Simulation summary

crystal & symmetry & system & functional & remark & result \\
\hline
pristine monoclinic HfO$_2$($\bar{1}$11) & - & surface O atom (bonded to H and 2 Hf; 0.1 Å above the adsorbate-free surface's top heavy atom) beside reacted tBuOH (split into C4H9O (on Hf) and H (on O)), coverage 0.76 per nm² & r2SCAN on r2SCAN+rVV10 geometries & other products may be lower & initial-state Bader charge of O (no core hole) -1.31 e; final-state partial charge on O from Bader analysis, including the charge of the core hole -0.81 e \\
NbF$_5$ + GeH$_2$ → Nb(GeH$_2$F)F$_4$ (insertion, gas phase) & - & - & ωB97X-D3(BJ) & the bond is only partly broken in the product & entropy change of the reaction at 298 K and 1 bar -150.0 J/(mol K); ZPE contribution to the enthalpy of reaction 13.5 kJ/mol \\
SiO$_2$(101) (α-cristobalite, 4.9 single silanols/nm²) & - & band of the Si-O stretch of OH bonded to Si (mixed with the bend of OH bonded to Si; motion of the slab's own bonds; the lower in wavenumber of 2 such; one mode per cell) at the reacting site before the step O-HfCl3* + Me2NNH2 → O-HfCl2(NHNMe2)* + HCl (earlier: HfCl4 binds at O-H and loses Cl as HCl), 1.6 nm² cell & rev-vdW-DF2 & such values missed their lab check in r2SCAN+rVV10 & harmonic vibrational wavenumber ν̃ 867 1/cm \\
a shorted capacitor of polar (Pca21) Hf0.5Zr0.5O2 (001) between Ti-ended TiN(111) electrodes & - & 8 cation planes thick, ordered alloy, rock-salt TiN strained to fit the film, abrupt single-domain model, polarization counted from cubic fluorite, with 1 O added for each outermost cation at its top interface & PBEsol on r2SCAN+rVV10 geometries & not checked against measurements; a band edge is near the Fermi level in r2SCAN+rVV10, so carriers may spill into the film; electrons in the film probably pin an interface's barrier; such voltages were far off in lab checks, mostly with the wrong sign & built-in bias from the top-minus-bottom electron barrier difference at zero electric displacement 0.35 V \\
β-Ga$_2$O$_3$(010) slab with a fluorinated surface holding 11.6 F per nm² & - & ligand transfer F* + AlCl(CH3)2 → Cl* + AlF(CH3)2, which hands Cl to a top Ga atom (originally bonded to 3 F and 2 O; already with 2 Cl in place of as many F), 1.37 nm² cell & r2SCAN+rVV10 & not checked against measurements; other bonds change too; the ligand ends on another atom; the surface is metastable, as it has a lower form & energy change from the most tightly bound state found to the separated products 2.35 eV \\
gaseous SiCl3(OSiH3) & - & name: trichloro(siloxy)silane & binary-encounter-Bethe (BEB) theory on G0W0 levels//ωB97X-D3(BJ) & not checked against measurements & total ionisation cross section σ$_{ion}$ for 12 eV electrons 0.00147 Å²; total ionisation cross section σ$_{ion}$ for 15 eV electrons 1.76 Å²; total ionisation cross section σ$_{ion}$ for 20 eV electrons 6.04 Å²; total ionisation cross section σ$_{ion}$ for 30 eV electrons 12.1 Å²; total ionisation cross section σ$_{ion}$ for 50 eV electrons 16.9 Å²; total ionisation cross section σ$_{ion}$ for 70 eV electrons 17.8 Å² \\
GaSb (space group F-43m) doped with 5.5×10²⁰ cm⁻³ Se occupying 3.12% of the Sb sublattice & - & periodic array of neutral dopants, at the undoped r2SCAN+rVV10 lattice, no spin-orbit coupling & TASK on r2SCAN geometries & the same calculation in HSE06 missed its lab check; the mass is rough, as the band is strongly mixed; the sampled k-points may miss some valleys & electron conductivity effective mass 0.198 m_0; bare plasma energy 1.96 eV \\
a free-standing (100) film of 6 cation layers cut from non-polar orthorhombic (Pbcn) ZrO2 & - & indexed on a 5.0 × 5.6 × 5.2 Å cell, with 1 H2O taken up on each face per 29 Å² cell & HSE06 on r2SCAN+rVV10 geometries & the same calculation in r2SCAN+rVV10 missed its lab check; the Pbcn crystal isn't quite a minimum; the bare film is only metastable & adsorption energy per H$_2$O relative to the bare film (negative if favorable) -2.027 eV \\
amorphous phase of InGaZnO$_4$ & - & reaction Zn-O + NH3 → Zn-NH2 + H-O of one molecule with one Zn-O bond, mean over 3 typical bonds & r2SCAN on r2SCAN+rVV10 geometries & the same calculation in r2SCAN+rVV10 missed its lab check on reaction energies; a learned potential made the glass; the search is unsure in glasses with a metal; at some sites the attacked bond doesn't fully break & Δ$_r$E relative to the infinitely separated molecule and glass, negative if exoergic 1.72 eV \\
cubic diamond (C) & - & B$_{C}$–O$_{C}$, charge 0, spin 1/2, about Cs symmetry & DD-PBE0 on HSE06 geometries & - & total boron spin population 0.00 electrons; total carbon spin population 0.90 electrons; total oxygen spin population 0.09 electrons \\
the gas-phase dissociative ionization e⁻ + Nb(SiMe3)Cl4 → NbCl4 + SiMe3⁺ + 2 e⁻ & - & - & ωB97M-V//ωB97X-D3(BJ) & not checked against measurements & E$_{th}$ (thermochemical, 0 K) 7.67 eV \\
In$_2$O$_3$ (amorphous) & - & O atom (bonded to 4 In at 2.10 to 2.49 Å) (the lower in coupling of 2 such), defect-free, quenched sample 6 & LAK on r2SCAN geometries & such values missed their lab check; a learned potential made the glass & ¹⁷O QCC (C_Q) 2.29 MHz \\
interstitial F atom in the subsurface layers of the Co/Si-terminated CoSi(100) slab & - & 1.3 F atoms/nm², most stable site 2.15 to 4.3 Å deep & rev-vdW-DF2 & this method missed its lab check on pure metals & relative energy (on-surface fluorine taken as zero) 5.60 eV \\
F-terminated Si(100)-(2×1) (one F per dimer atom) & - & recoil ejection of SiF from the surface, kick 50° from the outward normal at a random open azimuth to the group SiF as a whole, which has 3 Si-Si bonds to the surface and whose Si lies 1.51 Å below the highest atom, 1.18 nm² cell at 0 K, one trajectory after a recoil of 7.925 eV & r2SCAN molecular dynamics & may be off, as the trajectory didn't conserve energy well & ΔE$_{pot}$ at 15.67 fs 1.80 eV; ΔE$_{pot}$ at 31.3 fs 3.60 eV; ΔE$_{pot}$ at 60.36 fs 5.41 eV; ΔE$_{pot}$ at 96.18 fs 6.29 eV; ΔE$_{pot}$ at 148.48 fs 6.12 eV; ΔE$_{pot}$ at 194.25 fs 5.76 eV \\
gallium zinc oxide (amorphous, 1 Ga per 1 Zn) & - & Zn atom (bonded to 4 O at 1.90 to 1.99 Å), defect-free, quenched sample 6 & r2SCAN with semicore states & such values missed their lab check; a learned potential made the glass & C_Q (e²qQ/h) of ⁶⁷Zn -9.9 MHz \\
La2 O3 & No. 164 & A-type structure, in tension along [2-1-10], other stresses relaxed & r2SCAN & - & Young's modulus E in the linear elastic regime 87 GPa \\
Mo3Si & Pm-3n & randomly placed interstitial O atoms, 12.0 per 100 lattice sites, atoms at rest, averaged over directions & PBEsol + Kubo-Greenwood & not checked against measurements; the interstitials may not be on their most stable site; another site could change it twofold or more & ρ$_0$ 109 μΩ·cm; residual electrical resistivity normalized by defect concentration 9.1 μΩ cm per % of sites \\
CF$_4$(a) → CF$_3$(a) + F(a) on the Rh(100) facet & - & - & rev-vdW-DF2 & not checked against measurements & reaction energy with each species adsorbed separately -0.43 eV \\
N1 W2 & No. 141 & freestanding [100]-oriented nanowire, 0.93 nm in diameter,, 24 atoms per repeat, as W16N8 & RPBE on rescaled r2SCAN geometries & this method missed its lab check on elements' work functions & workfunction ϕ 3.62 eV \\
a-Al$_2$O$_3$ on a-InGaZnO$_4$ & - & O atom (bonded to 3 Al at 1.75 to 1.89 Å; 2.7 Å from the defect's centre; 2.6 Å into the amorphous Al2O3 from the interface) at an O vacancy with 2 N in place of 2 O beside it (charge +2; 0.6 Å into the amorphous Al2O3 from the interface) in a stack & HSE06 ΔSCF & atoms' shifts narrowly missed their lab check; one small model of the interface; includes a wider rearrangement of the stack; an unsure alignment; atoms move off their sites & O 1s core-level shift relative to the same atom in the defect-free structure 0.34 eV \\
Ta2C & P-3m1 & Nb migration by the vacancy mechanism, on Ta's site, paired with a vacancy of Ta & r2SCAN & this method missed its lab check & activation energy of diffusion at a fixed vacancy concentration 3.12 eV \\
B4 MgO with 2 Zn_Mg per 16 f.u. & - & one quasi-random cell, stress-free & HSE06 on r2SCAN+rVV10 geometries & not checked against measurements; the wurtzite cell's phonons weren't tested & relative energy with respect to the NaCl-type structure 76.0 meV per formula unit \\
amorphous multicomponent oxide with In, Ga and Zn cations in a mole ratio of 2:3:1 & - & O atom (bonded to 2 In, 1 Ga and 1 Zn; 2.74 Å from the defect) at an O vacancy holding one H (charge +1; as H on metal; the missing O was bonded to 1 In, 1 Ga and 1 Zn; nearest metals In at 1.7 Å, Zn at 2.1 Å, Ga at 2.4 Å, In at 3.2 Å and In at 3.4 Å) & r2SCAN & such values missed their lab check; a learned potential made the glass; includes a lasting rearrangement of the glass & ¹⁷O QCC (C_Q) -2.38 MHz; EFG tensor asymmetry 0.45 \\
indium gallium oxide (amorphous, 2 In per 1 Ga) & - & Ga atom (with a share of the trapped electrons; neighbours O at 1.90, 1.90 and 1.91 Å; nearest metal In at 2.76 Å; 1.7 Å from the defect) at an O vacancy holding one H (charge -1; as H on metal; the missing O was bonded to 1 In and 2 Ga; nearest metals Ga at 1.7 Å, Ga at 1.9 Å, In at 1.9 Å, In at 3.2 Å and In at 3.3 Å) & HSE06 ΔSCF on r2SCAN geometries & not checked against measurements; a learned potential made the glass; it may ionize in a larger cell; metals trap two of the electrons, and in HSE06 such forms are almost never as stable as charge +1; without the cell's charged background, about 0.2 eV higher per unit of positive charge & ΔE$_B$(Ga 2p) with respect to the pristine-film Ga average -0.59 eV \\